First-principles data

hexagonal HfGa₂CdO₆ (P6̄m2)
functional: SevenNet-0 (machine-learned potential)
mean atomic volume: 13.1 Å³/atom